Computed values

With LC-ωPBE-D3(BJ)/SMD//B3LYP-D4, we obtain for cleavage of Si–P in Si(OH)3–PH2 by OH⁻ (aq.), phosphorus-doped Si cluster model (3 further explicit waters, etchant at 1 mol/L, associative path) (remark: this method missed its lab check) a Gibbs free energy of the reactant complex relative to the separated reactants at 25 °C of -8.4 kJ mol⁻¹, a ΔG‡(TS1) vs. separated reactants (Si–O formation + H transfer, 25 °C) of 45.9 kJ mol⁻¹, a relative free energy ΔG of the adduct IM1 at 25 °C (separated reactants taken as zero) of 16.2 kJ mol⁻¹, a Gibbs free energy of the second intermediate (bond cleaved, new group on the central atom) relative to the separated reactants at 25 °C of -26.7 kJ mol⁻¹, a free energy of the H-transfer transition state TS3 relative to the isolated reactants at 25 °C of -15.5 kJ mol⁻¹ and a Gibbs energy ΔG of the post-reactive complex relative to the reactants at infinite separation (25 °C) of -82.9 kJ mol⁻¹.

Calculations on dissociation of adsorbed AlClF into AlCl* and F* on Al-terminated ZrAl3(110) (D0₂₃ structure) with rev-vdW-DF2 (remark: this method puts whole depositions too far uphill) yield a ΔE of reaction with adsorbates at infinite separation of 0.29 eV.

Calculations on NO adsorption on OH- and H-covered Ge(100)-2×1, one OH and one H per dimer, all OH on the same side of the row (coverage 0.78 per nm², intact) with r²SCAN+rVV10 (remark: not checked against measurements; at best metastable, as a reacted form is lower in r2SCAN+rVV10) yield an adsorption energy, defined as E(adsorbate/surface) − E(surface) − E(free adsorbate) of -0.26 eV.

Calculations on an In atom (bonded to 5 O; 2.93 Å from the defect) at an O vacancy (charge +2; the missing O was bonded to 1 In and 2 Ga; nearest metals Ga at 2.1 Å, Ga at 2.2 Å, In at 2.9 Å, In at 3.3 Å and Ga at 3.4 Å) in amorphous indium gallium oxide with an atomic In:Ga ratio of 1:2 with HSE06 on r²SCAN geometries (remark: such values missed their lab check, which had only other elements; a learned potential made the glass) yield a ¹¹⁵In nuclear quadrupole coupling constant (C_Q) of -524 MHz.

Calculations on the ligand transfer F* + SiCl2(CH3)2 → Cl* + SiFCl(CH3)2, which hands Cl to a top Al atom (originally bonded to 5 F) on α-AlF3(11-20) (1.39 nm² cell) with RPBE//r²SCAN+rVV10 (remark: not checked against measurements) yield an adsorption energy before reaction (negative if bound) of 0.06 eV, an E_rxn, isolated reactants to isolated products of -0.03 eV, an energy of reaction from the isolated reactants to the adsorbed products, without desorption of 0.19 eV and an energy of the desorbed gaseous product relative to its adsorbed state of -0.22 eV.

With HSE06//r²SCAN+rVV10, we obtain for the removal of one surface atom as GaCl(g) on initially clean GaAs(110) with 0.7 adsorbed HCl molecules per nm² (1.35 nm² cell) (remark: not checked against measurements; an upper bound) a lowest removal energy found among the sites, with any ligands supplied by the surface of 2.41 eV.

With optB88-vdW//rev-vdW-DF2, we obtain for the reaction Ti(CH3)2Cp2(g) + 2 SiHCl3(g) + 18 H2(g) → TiSi2(s) + 12 CH4(g) + 6 HCl(g) (remark: this method missed its lab check, putting depositions too far uphill) a ΔE_rxn (electronic) of -7.98 eV, a ΔG at 200 °C with each gas at 1 bar of -4.67 eV, a ΔG at 300 °C with each gas at 1 bar of -4.48 eV and a ΔG at 400 °C with each gas at 1 bar of -4.22 eV.

With r²SCAN, we obtain for W on Si's site in 3C-SiC (F-43m) (net spin 1 μB at charge +1 and 2 μB at charge 0) (remark: such energies were too low in their lab check) an Eem^vert (e⁻ capture, initial q = +1) of 0.07 eV, a vertical photoionization energy for electron emission from charge state 0 of 0.63 eV, a vertical emission energy for radiative capture of a hole by the defect in charge state 0 of 1.09 eV and an E_abs for hole photoemission to the valence band from q = +1 (vertical) of 1.66 eV.

With RPBE//r²SCAN+rVV10, we obtain for the etch step *RuCl3 + *Cl → RuCl4(g) (the Ru is an adatom, and takes Cl from the terrace) on RuAl(110) with 6.0 Cl per nm² on its terrace (1.00 nm² cell) (remark: not checked against measurements; its electronic state is in doubt; r2SCAN+rVV10's magnetism here may be an artefact; the saddle may be that of another motion) an activation energy Ea of 0.35 eV and a reverse barrier from the adsorbed products of -0.01 eV.

With r²SCAN+rVV10//rev-vdW-DF2, we obtain for the dissociation of adsorbed HCOOH into adsorbed HCO and adsorbed OH on Ir(211) bearing 1.6 acetylacetonate ligands per nm² (1.82 nm² cell, acac: acetylacetonate) (remark: the same calculation in rev-vdW-DF2 missed its lab check on clean surfaces' barriers; the layer has a lower arrangement that the search missed; counts from the reactant's rearranged layer; the top may be too high, as its layer is in a higher form than the reactant's; the search may have missed a lower arrangement of the layer; the clean surface's cell may differ in width) a difference in gas-referenced transition-state energy between the covered and clean surfaces (covered − clean) of 0.32 eV.

Calculations on a substitutional tungsten impurity in cubic C (No. 227) (charge -1, spin 1/2, about D2d symmetry, nucleus: W with 12 C at 1.86 to 2.60 Å, part of the defect and with the most spin) with HSE06 yield a N↑ − N↓ in the atom's Voronoi cell of 0.653 electrons, an atomic s spin population ρs (PAW sphere) of 0.060 electrons, a Np↑ − Np↓ in the atom's PAW sphere of -0.001 electrons, a d-orbital spin population in the atom's PAW sphere of 0.660 electrons and an atomic f spin population ρf (PAW sphere) of -0.001 electrons.

Calculations on adsorbed CH3C(CH2)NH2 on Co/Si-terminated CoSi2(110) with detailed balance with unit sticking on r²SCAN+rVV10//rev-vdW-DF2 (remark: the same calculation in rev-vdW-DF2 missed its lab check on binding energies) yield a log10 of the thermal desorption rate constant k_des in s⁻¹ at 200 °C of -0.6, a log10 of the thermal desorption rate constant k_des in s⁻¹ at 300 °C of 2.8 and a log10 of the thermal desorption rate constant k_des in s⁻¹ at 400 °C of 5.1.

With r²SCAN+rVV10, we obtain for the reaction Co* + F* + CH4(g) → Co(CH3)* + HF(g) at a top Co atom (originally bonded to 5 F) on CoF2(110) (1.25 nm² cell) (remark: not checked against measurements) a reaction energy for uptake of the ligand of 2.26 eV.

With HSE06 on r²SCAN geometries, we obtain for an In atom (bonded to 6 O at 2.14 to 2.25 Å) in In-Ga-Zn oxide (amorphous, 10:1:1 metal atomic ratio) (defect-free, quenched sample 5) (remark: such values missed their lab check, which had only other elements; a learned potential made the glass) a ¹¹⁵In nuclear quadrupole coupling constant (C_Q) of 77 MHz.

With r²SCAN, we obtain for an O atom (bonded to 2 In and 1 Zn at 1.85 to 2.15 Å) in amorphous indium zinc oxide with an atomic In:Zn ratio of 5:1 (defect-free, quenched sample 4) (remark: such values missed their lab check; a learned potential made the glass) a ¹⁷O C_Q of 3.57 MHz and an electric field gradient asymmetry parameter of 0.41.

With DD-RSH-CAM, we obtain for ruthenium at the niobium position in ζ-Nb2O5 (remark: less sure for a partly filled d or f shell; a charge may not be stable) a (+3/+2) charge transition level above the VBM of 0.05 eV.